Computed values

Within DFT (r2SCAN), Ca6VN5 (P63/mcm) is found to have a mean Bader charge (Ca) of 1.42 e, a mean Bader charge (V) of 1.04 e and a mean Bader charge (N) of -1.91 e. Within DFT (r2SCAN), EuHg<sub>5</sub> (Cmmm) is found to have a mean Bader charge (Eu) of 1.36 e and a mean Bader charge (Hg) of -0.27 e. VMo<sub>2</sub> (C2/m) was studied in DFT (r2SCAN), where its mean Bader charge (V) equals 0.68 e and its mean Bader charge (Mo) equals -0.34 e. Within r2SCAN+rVV10, Ca4SiI4 (C2/m) is found to have a mean Bader charge (Ca) of 1.43 e, a mean Bader charge (Si) of -2.42 e and a mean Bader charge (I) of -0.83 e. Within DFT (r2SCAN), V<sub>5</sub>Co<sub>8</sub> (R-3m) is found to have a mean Bader charge (V) of 0.74 e and a mean Bader charge (Co) of -0.46 e. Within r2SCAN+rVV10, C<sub>17</sub>H<sub>15</sub>BrO<sub>2</sub>S (P-1) is found to have a mean Bader charge (C) of 0.02 e, a mean Bader charge (H) of 0.05 e, a mean Bader charge (O) of -1.24 e, a mean Bader charge (S) of 1.38 e and a mean Bader charge (Br) of -0.09 e. Within DFT (r2SCAN), MnZn<sub>6</sub> (R-3m) is found to have a mean Bader charge (Mn) of 0.48 e and a mean Bader charge (Zn) of -0.08 e. Within DFT (r2SCAN), K<sub>3</sub>Na<sub>2</sub>TiF<sub>9</sub> (P-3m1) is found to have a mean Bader charge (K) of 0.90 e, a mean Bader charge (Na) of 0.90 e, a mean Bader charge (Ti) of 2.54 e and a mean Bader charge (F) of -0.78 e.